NaBa2MnH6 (Fm-3m) by PBE → theoretical direct band gap 0.61 eV
Bi2CdO2Se2 (P42/nmc) by HSE06 → theoretical direct band gap 2.16 eV
delafossite-type CuTaN2 by HSE06 → theoretical direct band gap 1.83 eV, density 9.12 g/cm3, decomposition energy (negative if stable) 137 meV per atom
CsMgFeTe3 (Cmcm) by HSE06 → theoretical direct band gap 1.65 eV, density 4.65 g/cm3
LiMnRuBr6 (P312) by r2SCAN+U+rVV10 → theoretical direct band gap 0.46 eV
FeGaS3 (Cmc21) by HSE06 → theoretical direct band gap 2.33 eV
NaBO2 (Cmc21) by HSE06 → theoretical direct band gap 5.91 eV, density 2.07 g/cm3 [experiment: NaBO2 (R-3c): density 2464 kg/m³ (298 K)]
K2CoPdF6 (I4/m) by HSE06 → theoretical direct band gap 3.10 eV, density 4.06 g/cm3